DFT results

Calculations on Ba₂NF(101̄4)/BaO(100) with r2SCAN+rVV10 yield an interface separation energy of 0.908 J m⁻², a shortest interatomic distance across the interface of 2.73 Å and a potential step due to the interface dipole of 0.269 eV.
Calculations on CuSbS₂(001)/BiCuS₂(001) with r2SCAN+rVV10 yield an interface separation energy of 0.756 J m⁻², a shortest interatomic distance across the interface of 2.28 Å and a potential step due to the interface dipole of 0.256 eV.